First-principles data

Task: estimate the r²SCAN result for a (11-20)-oriented rhombohedral InBP2 surface (space group R3m) (3.6 Å thick film).
Answer: E_vac − E_VBM 5.4 eV

Task: estimate the optPBE-vdW result for YV2Al4 (space group I4/mmm).
Answer: density of states within about 0.4 eV of the Fermi energy 0.752 states/eV per atom

Q: What does HSE06 give for rhombohedral LiSn3BiTe5 (space group R3m)?
A: The V/N is 31 Å^3/atom.

Q: What does HSE06 give for a neutral Sc vacancy in ScRhCoIn (space group F-43m) (32-atom cell)?
A: The density of states within about 0.4 eV of the Fermi energy is 0.251 states/eV per atom.

Task: estimate the r²SCAN result for rock-salt InAs.
Answer: lattice constant a 5.685 Å

Task: estimate the HSE06 result for MgZrRh (space group Pnma).
Answer: density of states within about 0.4 eV of the Fermi energy 0.517 states/eV per atom

Q: What does HSE06 give for a neutral cobalt-on-molybdenum antisite (Co_Mo) (next to 2 Co, 8 Mo and 2 Pt) in tetragonal Mo6CoPt (space group P4/mmm) (cell size N_atoms = 32)?
A: The density of states within about 0.4 eV of the Fermi energy is 0.724 states/eV per atom.

Task: estimate the HSEsol result for a (10-10)-oriented hexagonal Hf3Pt2NiAl3 surface (space group P-62m) (18.3 Å thick film) (remark: doubtful: it includes the strain energy of another functional's geometry).
Answer: surface energy per unit area 2.4 J m⁻²

Task: estimate the r²SCAN result for a (010)-oriented orthorhombic Hf6VZn5 surface (space group Cmmm) (13.9 Å thick film).
Answer: density of states within about 0.2 eV of the Fermi energy 0.546 states/eV per atom, spin polarisation in the vicinity of the Fermi level 14.86 % and maximum spin magnetic moment on a single atom 1.634 Bohr magnetons

Q: What does optB86b-vdW give for a neutral gold vacancy defect (Vac_Au) (site 3 of 4) in tetragonal PdAu9Ag2 (space group P4/mmm) (24-atom supercell, referenced to the pure elements) (remark: doubtful: it includes the strain energy of another functional's geometry)?
A: The energy of formation is 0.8 eV.

Task: estimate the r2SCAN+D3(BJ) result for As substituting for S in Zn3SSe2 (space group Cc) (1 in 6) (remark: doubtful: it includes the strain energy of another functional's geometry).
Answer: substitution energy E_sub 2.7 eV

Q: What does PET-OMat-S+D3(BJ) (machine-learned potential) give for a nanosheet of orthorhombic BaSeS (space group Cmcm) (2L)?
A: The energy of cleavage is 0.5 J m⁻².